DFT results

crystal	symmetry	functional	computed band gap [eV]
C2 Hf1 Si1	Pmc2_1	DFT (LDA)	0.15